First-principles data

| crystal | case | method | remark | stable charge state with the Fermi level at the VBM of orthorhombic HfO2 [e] | q_stable at EF = E_CBM of orthorhombic HfO2 [e] |
|---|---|---|---|---|---|
| interstitial H near the interface of orthorhombic HfO2(100) on amorphous Al2O3 | 0.2 Å into the amorphous Al2O3 from interface 1, bonded to 1 O at charge +1, bonded to 2 Al at charge -1 | TASK | one site in one model; shallow levels aren't counted; its depth differs with its charge | 1 | -1 |
| O vacancy with 2 N in place of 2 O beside it near the interface of orthorhombic HfO2(100) on amorphous SiO2 | 0.7 Å into the orthorhombic HfO2 from interface 1 | HSE | one site in one model; shallow levels aren't counted; involves a charge at which two N have bonded as N2 or its anion; the defect moves or rebonds away from this site; includes a wider rearrangement of the stack; its depth differs with its charge | 6 | -2 |